DFT results

Within r²SCAN-D4/SMD//B3LYP-D4, the aqueous oxidation of the Si-H bond of Si-H on the dimer of a nine-atom cage cut from Si(100) and capped with H (a cluster model of silicon) by H2O2 with HF (3 further explicit waters, etchant at 1 mol/L, its parts already together, one-step oxidation) (remark: this method missed its lab check; the change with temperature is unreliable) is found to have a log10 of the Eyring rate per bond in s⁻¹ (80 °C, 1 mol/L of preassociated etchant) of -3.0. Within r²SCAN-D4/SMD//B3LYP-D4, the aqueous cleavage of the Si-O bond of Si(OSiH3)(OH)2-OSiH3 (a cluster model of SiO2) by H3PO4 (4 further explicit waters, etchant at 1 mol/L, associative path) (remark: this method missed its lab check; the change with temperature is unreliable) is found to have a log10 of the Eyring rate per bond in s⁻¹ (80 °C, 1 mol/L of etchant) of 1.2 and a log10 of the Eyring rate per bond in s⁻¹ (160 °C, 1 mol/L of etchant) of 1.3. Within r²SCAN-D4/SMD//B3LYP-D4, Si(OH)₃–CH₃ + HF₂⁻(aq) (Si–C cleavage, low-k SiCOH cluster model) (plus 4 explicit H2O, etchant conc. 1 M, proceeding associatively) (remark: this method missed its lab check; the change with temperature is unreliable) is found to have a log10 of the Eyring rate per bond in s⁻¹ (80 °C, 1 mol/L of etchant) of -9.3. Within r²SCAN-D4/SMD//B3LYP-D4, aqueous HCl-assisted H₂O₂ oxidation of the Ge-H bond of GeH₂(SiH₃)-H, a cluster model for SiGe (one-step oxidation by 1 molar preassociated etchant with 3 added explicit waters) (remark: this method missed its lab check; the change with temperature is unreliable; B3LYP-D4 and ωB97M-V disagree, so the saddle may be misplaced; ωB97M-V's barriers for Ge and SiGe are far above those from measured etch rates) is found to have a log10 of the Eyring rate per bond in s⁻¹ (80 °C, 1 mol/L of preassociated etchant) of 0.6. Within ωB97M-V/C-PCM//B3LYP-D4, the aqueous cleavage of the Si-O bond of SiH2(SiH3)-OH (a cluster model of silicon) by water (helped by H3PO4) (plus 3 explicit H2O, etchant conc. 1 M, proceeding associatively) (remark: this method missed its lab check; the change with temperature is unreliable) is found to have a log10 of the Eyring rate per bond in s⁻¹ (80 °C, 1 mol/L of etchant) of 0.9 and a log10 of the Eyring rate per bond in s⁻¹ (160 °C, 1 mol/L of etchant) of 1.5. Within LC-ωPBE-D3(BJ)/SMD//B3LYP-D4, the aqueous cleavage of the Si-O bond of SiF-O at a corner of the cube Si8O12, whose other corners bear H (a cluster model of SiO2) by water (associative route in pure H₂O, 3 explicit waters in addition to the reactants) (remark: this method missed its lab check; the change with temperature is unreliable) is found to have a log10 of the Eyring rate per bond in s⁻¹ (80 °C, in pure water) of 2.3 and a log10 of the Eyring rate per bond in s⁻¹ (160 °C, in pure water) of 2.9. Within r²SCAN-D4/SMD//B3LYP-D4, Si-Si bond cleavage in SiF₃-SiH₂SiH₃ (a cluster model of silicon) by HF₂⁻ in aqueous solution (plus 3 explicit H2O, etchant conc. 1 M, proceeding associatively) (remark: this method missed its lab check; the change with temperature is unreliable) is found to have a log10 of the Eyring rate per bond in s⁻¹ (80 °C, 1 mol/L of etchant) of 5.9. water attack on cluster-modeled ZrO₂ (Zr(OH)₃-OZr(OH)₃) with Zr-O bond rupture in aqueous solution (6 extra explicit H2O, pure water, hydrolysis reaction) was studied in LC-ωPBE-D3(BJ)/SMD//B3LYP-D4 (remark: this method missed its lab check; the change with temperature is unreliable; the metal has fewer neighbors than in many solids, so may react far more easily than its film; the metal may hold too few waters; ωB97M-V's barriers on metals are below measured ones; forms with a further bridge, which can be much lower, were left out), where its log10 of the Eyring rate per bond in s⁻¹ (80 °C, in pure water) equals 6.3 and its log10 of the Eyring rate per bond in s⁻¹ (160 °C, in pure water) equals 7.4.